DFT results

Mn4Fe3Ni in P-4m2
functional: HSE06
remark: doubtful
formation energy: 0.1 eV/atom

CsScH2P2O8 in P21/c, +4.5% uniaxial strain along [100], other dimensions held
functional: PBEsol
remark: doubtful: two programs disagree under PBEsol
electron effective mass: 3.25 m_e

FeCo2Pt4Ni in P2/m, -0.5% biaxial strain in the (100) plane
functional: EAM (force field)
volume: 13 Å³/atom

Cs2RhI5 in P4/mmm
functional: r2SCAN
volume: 46 Å³/atom